AlGaO3 (space group R3c), neutral Al-on-Ga antisite, 40-atom cell, from the pure elements / MACE-MPA-0 (machine-learned potential) / formation enthalpy -2.9 eV
CdInGaSe4 (space group I-4), Sn_Ga defect, substituted fraction x = 1/5 / r²SCANh / calculated largest gap near E_F 1.166 eV / calculated energy gap between occupied and unoccupied states 0.136 eV / largest atomic spin magnetic moment 0.097 μB
BaCa2Sb2 (space group P-3m1), (11-20) surface, 10.2 Å film / LDA / avg. NN distance r_NN 3.121 Å / film thickness (nucleus to nucleus) 7.558 Å / minimum atomic pair distance r_min 3.020 Å
Al2NP (space group R3m) / PBEsol / volume per atom 15 Å3/atom
In2AlN3 (space group P3m1), C_N defect (site 6 of 6), substituted fraction x = 1/18 / SevenNet-l3i5 (machine-learned potential) / substitutional energy 2.9 eV
2H-molybdenum(IV) sulfide (space group P6_3/mmc), Mo_i^× defect, supercell size: 24 atoms / rev-vdW-DF2 / net spin magnetization integrated over the cell 0.090 μB / largest atomic spin magnetic moment 0.036 μB
yttrium(III) oxide (space group R-3c), (0001) facet, 7.6 Å slab / HSE06@PBE / electron affinity χ 1.1 eV; vs experiment: Y2O3 (Ia-3): electron affinity 1.84 eV
YSc2In2N5 (space group C2/m) / SevenNet-l3i5+D3(BJ) (machine-learned potential) / G_Hill 96.58 GPa / Young's modulus (Voigt–Reuss–Hill average) 246.1 GPa / Poisson's ratio (Voigt–Reuss–Hill average) 0.274 / aggregate compressional wave velocity V_P 6.991 km/s / transverse sound velocity v_t of the polycrystalline aggregate 3.900 km/s / Debye temperature (elastic) 556.9 K